Calculated properties

Crystal; Case; Method; Remark; Initial-state O 1s core-level shift (CLS) from the mean O binding energy in the defect-free film [eV]; O 1s binding energy shift in the initial-state approximation, relative to the same atom without the defect [eV]
amorphous form of InGaZnO4; "O atom (bonded to 1 In and 3 Zn; 2.32 Å from the defect) at an O vacancy holding one H (charge -1; as H on metal; the missing O was bonded to 1 In and 3 Zn; nearest metals In at 1.4 Å, Zn at 2.2 Å, Zn at 2.4 Å, Zn at 3.0 Å and In at 3.2 Å)"; DFT (r2SCAN); "not checked against measurements; a learned potential made the glass; metals trap two of the electrons, and in HSE06 such forms are almost never as stable as charge +1; includes a lasting rearrangement of the glass; without the cell's charged background, about 0.2 eV higher per unit of positive charge; with the core hole its sign may differ"; -0.75; -0.67